Computed values

crystal	system	method	result
TS2 of Ti–N bond breaking by H₃PO₄(aq), Ti(OH)₃–NH₂ model cluster of an oxidized Ti nitride surface	3 further explicit waters, etchant at 1 mol/L, a path on which the metal first binds the new group; at this point: Ti-N breaks and H transfer	B3LYP-D4/C-PCM	Ti(central)–N(leaving) bond length 2.754 Å; imaginary frequency magnitude 146 cm⁻¹
the gas-phase protolysis Ti(N(CH3)2)4 + CH3CH(CH3)OH → Ti(CH3CH(CH3)O)(N(CH3)2)3 + HN(CH3)2	-	ωB97X-D3(BJ)	r(Ti–N) of the reacting bond in the first reactant 1.90 Å; BO_Mayer(Ti–N) of the reacting bond in reactant 1 0.96; Hirshfeld atomic charge on titanium in reactant 1 0.51 e; length of the hydrogen–oxygen bond that reacts in the second reactant 0.96 Å; Mayer bond order of the reacting H-O bond in the second reactant 0.98